Simulation summary

Within PET-OMAD-S (machine-learned potential), cubic LiZnP (F-43m, No. 216) is found to have a formation energy of -0.56 eV per atom.
A (1 0 0)-oriented surface of θ-Al2O3 (C2/m, No. 12) (d_slab = 17.4 Å) was studied in DFT-PBE, where its electron affinity equals 2.60 eV. In experiments on Al2O3 (phase not stated), the electron affinity is 1.92 eV.
Within DFT-PBEsol, a (0 0 1)-oriented surface of monoclinic ordered RuGe0.5Si0.5 (P2_1, No. 4) (d_slab = 14.3 Å) is found to have a work function of 4.64 eV.
Within DFT-PBE, a (1 0 0)-oriented surface of tetragonal NaMnP (P4/nmm, No. 129) (d_slab = 7.4 Å) (remark: doubtful: it includes the strain energy of another functional's geometry) is found to have a surface energy of 0.95 J/m².
Within PBE+D3, a (110) film of MgAu (ca. 9 Å thick) is found to have a work function of 3.94 eV.
Within DFT (r2SCAN), a sheet of ordered CrCl1.5Br1.5 is found to have a calculated band gap of 2.25 eV.
A N dopant on an O site (N_{O}) (next to 3 Mg and 3 Zn) in rhombohedral ordered Mg0.5Zn0.5O (R-3m, No. 166) (substituted fraction x = 1/16) was studied in SevenNet-l3i5+D3(BJ) (machine-learned potential), where its substitution energy equals 4.41 eV.
A (1 0 0)-oriented surface of tetragonal ThCu2Si2 (I4/mmm, No. 139) (d_slab = 6.1 Å) was studied in DFT-PBEsol, where its work function equals 4.29 eV.